Computed values

Formula  Symmetry  System  lab value  Method  Work function [eV]
La4Bi3  I-43d  (110) surface, ending in La over Bi  -  r²SCAN+rVV10  3.0
LaMg4Cu (11-20) surface  P-62m  outermost layer Mg, subsurface 2 Mg  -  r²SCAN  3.4
Mg3W2Al18 (1 1 1) surface  Fd-3m  outermost layer 3 Al, subsurface 3 Al and Mg  -  r²SCAN  4.4
V7Ge (1 1 0) surface  Pm-3  outermost layer half a plane of V, subsurface 2 V and VGe  -  r²SCAN  3.9
Ca5Mg4Rh4  I4/m  (100) surface, ending in Ca over Rh  -  r²SCAN  2.9
holmium dodecaboride (1 1 1) surface  Fm-3m  outermost layer 6 B, subsurface 3 B  HoB12 (phase not stated): work function = 4.43 eV (compact sample, effective value at 1900 K, thermionic emission)  r²SCAN  6.2
Ti2Pt2GaBi (0 0 1) surface  I-42d  outermost layer half a plane of Pt, subsurface Ti  -  r²SCAN  4.1
Ba2AgAuP2 (10-12) surface  P-6m2  outermost layer AgP, subsurface 2 Ba  -  r²SCAN+rVV10  2.7